| formula | symmetry | system | functional | remark | isotropic component of the ¹⁷⁷Hf hyperfine tensor [MHz] | ¹⁷⁷Hf dipolar HFC A<sub>dip</sub> (A∥ = A<sub>iso</sub> + 2A_dip) [MHz] |
|---|---|---|---|---|---|---|
| HfO<sub>2</sub> | Pca2<sub>1</sub> | vacancy–Zr complex (V<sub>O</sub>–Zr<sub>Hf</sub>), charge -1, spin 1/2, on the O site with 4 Hf at a mean 2.18 Å, about C1 symmetry, nucleus: Hf with 6 O at 2.04 to 2.22 Å, 3.36 Å from the atom with the most spin | DD-PBE0 on HSE06 geometries | hardly checked against measurements for such a metal; the electron may be partly the host's own; the orbital term is left out, and may be large; the isotropic part lacks core polarization | 60.1 | 5.35 |